Computed values

Task: estimate the r2SCAN meta-GGA result for a (100)-oriented Pb3S2Se surface [Immm, No. 71] (10.5 Å thick).
Answer: theoretical direct band gap 0.281 eV

Task: estimate the DFT (PBEsol) result for the (010) surface of PdCu5Zn6 [Cmmm] (11.4 Å film).
Answer: DOS within ~0.2 eV of E_F 0.364 states/eV per atom